{"compound": "AlCl3 adsorption on Si(100)-2×1 with a single F on each atom of every dimer", "system": "not dissociated, surface concentration 0.85E14 cm-2", "method": "r²SCAN+rVV10", "remark": "at best metastable, as a reacted form is lower in r2SCAN+rVV10", "closest bonding distance of adsorbate Al to surface F [Å]": 1.87, "largest change in Al-Cl bond length on adsorption [Å]": 0.053}